Computed values

Compound & Symmetry & Method & Remark & Result \\
\hline
TaTiCrO$_{6}$ & P4$_{2}$nm & r2SCAN+U & - & net spin moment 0.00 μB per atom \\
LTT NiLa$_{2}$O$_{4}$ & - & r2SCAN+U, with HSE06's ε∞ & - & maximum zone-center phonon frequency with LO-TO splitting 687 cm⁻¹; refractive index for light polarised along the slowest principal axis 2.19 \\
MgSc$_{2}$B$_{6}$ & Pbam & r²SCAN & - & net spin moment 0.00 μB per atom \\
TbGaF4 & Cm & DD-r2SCANH & 4f levels left out & excess of the smallest direct bandgap over the fundamental bandgap at the DD-r2SCANH level 0.22 eV \\